DFT results

compound & symmetry & functional & resistivity of a square wire of width 8 nm at room temperature [μΩ-cm] \\
\hline
Zr$_{2}$SiSb$_{3}$ & P$\bar{4}$m2 & GGA-PBEsol & 44.2 \\